TPSS run on Ge₃C (space group P3m1, #156) finished: density of electronic states g(E) within roughly 0.4 eV on either side of the Fermi level = 0.203 states/eV per atom
r2SCAN run on MoSSe (space group P3̄m1, #164), 2D form, 2 monolayers finished: ionisation energy = 5.96 eV
r2SCAN run on AlInZnO₄ (space group Imma, #74), In-site Cd, 1 out of 4 finished: cell parameter a = 5.919 angstrom, length of lattice vector b = 6.108 angstrom, c lattice constant = 8.588 angstrom, mean dopant–neighbour distance over the 6 closest atoms = 2.193 angstrom, change in average atomic volume = 0.267 %
r2SCAN+rVV10 run on Ni₆CoPt (space group P4/mmm, #123) finished: density of electronic states g(E) within roughly 0.4 eV on either side of the Fermi level = 1.087 states/eV per atom, spin polarisation near the Fermi level = -70.70 %, maximum site-projected spin moment = 2.107 Bohr magnetons
r2SCAN run on CuGaBr4 (space group P2/m), sheet, 3 layers finished: calculated smallest direct gap = 0.469 eV
PBEsol run on SnPtS(001) slab (space group P2₁3, #198), 6.1-Å-thick slab finished: mean nearest-neighbor separation = 2.387 angstrom, film thickness measured between the outermost atomic centers = 4.250 angstrom, smallest interatomic separation = 2.337 angstrom
PBE run on CdZnTe2 (space group P3m1), (11-20) surface, 6.8 Å film finished: mean nearest-neighbor separation = 2.683 angstrom, film thickness measured between the outermost atomic centers = 5.030 angstrom, smallest interatomic separation = 2.610 angstrom
SCAN run on r-Al₂Ti, neutral Ti-on-Al antisite (next to 8 Al and 4 Ti), calculated in a cell of 24 atoms finished: density of electronic states g(E) within roughly 0.4 eV on either side of the Fermi level = 0.530 states/eV per atom
PBEsol run on Rb₂SBr₃I₃ (space group R3m, #160) (remark: doubtful) finished: electron band mass = 0.25 m_0
rev-vdW-DF2 run on H₄SnN₂F₂ (space group C2/m, #12), 2D form, layer count 1 finished: energy of cleavage = 0.46 J m⁻²
PBEsol run on Ba2ZrRuO6 (space group P4/mmm) (remark: doubtful) finished: density of electronic states g(E) within roughly 0.4 eV on either side of the Fermi level = 0.291 states/eV per atom, spin polarisation near the Fermi level = -32.23 %, maximum site-projected spin moment = 1.034 Bohr magnetons
PBE run on AgMg (space group P4/mmm, #123), Ag-site Pt, +1.5% biaxial strain in the (001) plane, 1/16 doping finished: substitutional energy = -1.25 eV